| formula | space group | system | functional | remark | N↑ − N↓ summed over all Au atoms [electrons] | N↑ − N↓ summed over all F atoms [electrons] | N↑ − N↓ summed over all Si atoms [electrons] |
|---|---|---|---|---|---|---|---|
| diamond cubic Si | Fd-3m | Au on Si's site next to interstitial F, charge -1, spin 1/2, about Cs symmetry | PBEsol on HSE06 geometries | a mean over unlike nuclei or directions; sensitive to the k-mesh | 0.12 | 0.01 | 0.87 |